Relaxed structures from a DFT study of the etch step F2(g) → F (near the surface, with no covalent bond to it) + F (on 1 Mo) (F2 breaking its F-F bond) on bare α-MoO3(010)

They can include metastable forms and reference structures, such as a clean host or a free molecule. Learned potentials proposed many of the starting structures, and made any amorphous part.

A slab (2 F, 18 Mo and 54 O atoms), relaxed in r2SCAN+rVV10 with the first 27 atoms held:
74
Lattice="11.0355 0 0 0 11.7096 0 0 0 20" pbc="T T F"
O 2.753 3.767 6
O 6.432 3.767 6
O 10.111 3.767 6
O 2.753 7.671 6
O 6.432 7.671 6
O 10.111 7.671 6
O 2.753 11.574 6
O 6.432 11.574 6
O 10.111 11.574 6
Mo 2.754 3.602 7.657
Mo 6.432 3.602 7.657
Mo 10.111 3.602 7.657
Mo 2.754 7.505 7.657
Mo 6.432 7.505 7.657
Mo 10.111 7.505 7.657
Mo 2.754 11.409 7.657
Mo 6.432 11.409 7.657
Mo 10.111 11.409 7.657
O 2.754 1.868 7.876
O 6.432 1.868 7.876
O 10.111 1.868 7.876
O 2.754 5.771 7.876
O 6.432 5.771 7.876
O 10.111 5.771 7.876
O 2.754 9.674 7.876
O 6.432 9.674 7.876
O 10.111 9.674 7.876
O 0.916 3.898 8.196
O 4.592 3.897 8.197
O 8.272 3.9 8.193
O 0.914 7.803 8.194
O 4.593 7.805 8.193
O 8.272 7.804 8.194
O 0.915 11.707 8.195
O 4.592 11.708 8.197
O 8.271 11.706 8.192
O 2.756 3.897 10.043
O 6.433 3.897 10.026
O 10.111 3.898 10.031
O 2.753 7.799 10.028
O 6.434 7.801 10.029
O 10.11 7.798 10.036
O 2.753 11.705 10.039
O 6.432 11.706 10.031
O 10.109 11.705 10.022
O 8.271 2.028 10.34
O 0.915 5.929 10.344
O 4.595 5.932 10.32
O 8.271 5.93 10.345
O 0.914 9.83 10.334
O 4.593 9.832 10.337
O 8.272 9.833 10.345
O 0.914 2.026 10.358
O 4.593 2.028 10.372
Mo 0.911 0.289 10.566
Mo 4.592 0.289 10.574
Mo 8.27 0.293 10.565
Mo 0.914 4.194 10.574
Mo 4.597 4.201 10.564
Mo 8.273 4.194 10.566
Mo 0.915 8.096 10.567
Mo 4.593 8.098 10.561
Mo 8.271 8.098 10.57
O 0.884 0.104 12.221
O 4.604 0.1 12.229
O 8.275 0.131 12.222
O 0.899 4.04 12.232
O 8.269 4.029 12.224
O 4.619 4.072 12.227
O 0.919 7.941 12.226
O 4.592 7.93 12.219
O 8.267 7.936 12.228
F 3.205 2.408 13.446
F 2.454 1.481 14.183

A slab (2 F, 18 Mo and 54 O atoms), relaxed in r2SCAN+rVV10 with the first 27 atoms held:
74
Lattice="11.0355 0 0 0 11.7096 0 0 0 20" pbc="T T F"
O 2.753 3.767 6
O 6.432 3.767 6
O 10.111 3.767 6
O 2.753 7.671 6
O 6.432 7.671 6
O 10.111 7.671 6
O 2.753 11.574 6
O 6.432 11.574 6
O 10.111 11.574 6
Mo 2.754 3.602 7.657
Mo 6.432 3.602 7.657
Mo 10.111 3.602 7.657
Mo 2.754 7.505 7.657
Mo 6.432 7.505 7.657
Mo 10.111 7.505 7.657
Mo 2.754 11.409 7.657
Mo 6.432 11.409 7.657
Mo 10.111 11.409 7.657
O 2.754 1.868 7.876
O 6.432 1.868 7.876
O 10.111 1.868 7.876
O 2.754 5.771 7.876
O 6.432 5.771 7.876
O 10.111 5.771 7.876
O 2.754 9.674 7.876
O 6.432 9.674 7.876
O 10.111 9.674 7.876
O 0.913 3.897 8.197
O 4.592 3.899 8.192
O 8.273 3.897 8.197
O 0.915 7.802 8.192
O 4.593 7.803 8.193
O 8.271 7.804 8.192
O 0.914 11.708 8.197
O 4.594 11.706 8.191
O 8.272 11.708 8.197
O 2.754 3.896 10.03
O 6.431 3.896 10.023
O 2.754 7.798 10.029
O 6.431 7.801 10.028
O 10.111 7.799 10.027
O 2.756 11.705 10.022
O 6.433 11.705 10.031
O 10.111 11.705 10.039
O 10.108 3.896 10.05
O 4.594 2.027 10.341
O 0.914 5.928 10.34
O 4.593 5.929 10.341
O 8.269 5.932 10.322
O 0.915 9.829 10.33
O 4.592 9.833 10.343
O 8.272 9.831 10.339
O 0.915 2.026 10.365
O 8.271 2.027 10.371
Mo 0.919 0.287 10.567
Mo 4.594 0.291 10.566
Mo 8.272 0.289 10.576
Mo 0.916 4.194 10.576
Mo 4.591 4.194 10.565
Mo 8.265 4.201 10.565
Mo 0.914 8.096 10.563
Mo 4.593 8.098 10.565
Mo 8.271 8.097 10.561
O 0.946 0.096 12.22
O 4.589 0.129 12.224
O 8.263 0.104 12.231
O 0.938 4.046 12.234
O 4.595 4.031 12.223
O 8.232 4.07 12.227
O 0.913 7.939 12.222
O 4.594 7.934 12.223
O 8.272 7.928 12.219
F 9.698 2.459 13.436
F 10.552 1.617 14.164

A slab (18 Mo and 54 O atoms), relaxed in r2SCAN+rVV10 with the first 27 atoms held:
72
Lattice="11.0355 0 0 0 11.7096 0 0 0 20" pbc="T T F"
O 2.753 3.767 6
O 6.432 3.767 6
O 10.111 3.767 6
O 2.753 7.671 6
O 6.432 7.671 6
O 10.111 7.671 6
O 2.753 11.574 6
O 6.432 11.574 6
O 10.111 11.574 6
Mo 2.754 3.602 7.657
Mo 6.432 3.602 7.657
Mo 10.111 3.602 7.657
Mo 2.754 7.505 7.657
Mo 6.432 7.505 7.657
Mo 10.111 7.505 7.657
Mo 2.754 11.409 7.657
Mo 6.432 11.409 7.657
Mo 10.111 11.409 7.657
O 2.754 1.868 7.876
O 6.432 1.868 7.876
O 10.111 1.868 7.876
O 2.754 5.771 7.876
O 6.432 5.771 7.876
O 10.111 5.771 7.876
O 2.754 9.674 7.876
O 6.432 9.674 7.876
O 10.111 9.674 7.876
O 0.914 3.9 8.193
O 4.593 3.9 8.193
O 8.271 3.9 8.194
O 0.914 7.803 8.194
O 4.593 7.803 8.194
O 8.271 7.803 8.194
O 0.914 11.706 8.194
O 4.593 11.706 8.194
O 8.271 11.706 8.194
O 2.754 3.897 10.03
O 6.432 3.897 10.03
O 10.111 3.897 10.03
O 2.754 7.8 10.03
O 6.432 7.8 10.03
O 10.111 7.8 10.03
O 2.754 11.704 10.03
O 6.432 11.703 10.03
O 10.111 11.703 10.03
O 0.914 2.026 10.342
O 4.593 2.026 10.342
O 8.271 2.026 10.341
O 0.914 5.929 10.342
O 4.593 5.929 10.342
O 8.271 5.929 10.342
O 0.914 9.833 10.342
O 4.593 9.833 10.343
O 8.271 9.833 10.343
Mo 0.914 0.291 10.566
Mo 4.593 0.291 10.566
Mo 8.271 0.291 10.566
Mo 0.914 4.194 10.566
Mo 4.593 4.194 10.566
Mo 8.271 4.194 10.566
Mo 0.914 8.098 10.566
Mo 4.593 8.098 10.566
Mo 8.271 8.097 10.566
O 0.914 0.128 12.224
O 4.593 0.128 12.224
O 8.271 0.129 12.224
O 0.914 4.031 12.224
O 4.593 4.031 12.224
O 8.271 4.03 12.223
O 0.914 7.935 12.224
O 4.593 7.935 12.224
O 8.271 7.934 12.224
